Simulation summary

compound, case, functional, remark, result
gas-phase ligand exchange WH2Cp2 + Al(CH3)3 → WH2(CH3)Cp + Al(CH3)2Cp, -, ωB97M-V//ωB97X-D3(BJ), "not checked against measurements; the saddle lies below the separated products; part of the path wasn't followed, so the barrier may be higher", enthalpy of the singlet transition state relative to the separated reactants at 298 K 139.6 kJ/mol
Si2Cl6* on Si-terminated HfSi(210) (cell axes b < c < a), -, r²SCAN+rVV10//rev-vdW-DF2, "the same calculation in rev-vdW-DF2 missed its lab check on binding energies; a pose with a barely broken bond is lower; some starts fell apart, so it may be short-lived", "harmonic ΔG_ads at 200 °C, 10 Pa -0.12 eV; harmonic ΔG_ads at 300 °C, 10 Pa 0.15 eV; harmonic ΔG_ads at 400 °C, 10 Pa 0.42 eV"
wurtzite GaN with Sc on 33.3% of the cation sites, "(0001) film at +1% biaxial strain, one quasi-random Ga32Sc16N48 cell", r²SCAN+rVV10, this method missed its lab check, "ε_xx^∞ (x ⊥ c) 5.80; electronic contribution-only relative permittivity ε_∞,33, 3 ∥ c 5.96"
Hf(NEtMe)4 adsorbed on a free sheet of graphene, "coverage 0.77 per nm², intact", r²SCAN+rVV10, -, "Q_Bader(adsorbate), net 0.01 e; ΔWF on adsorption -0.14 eV"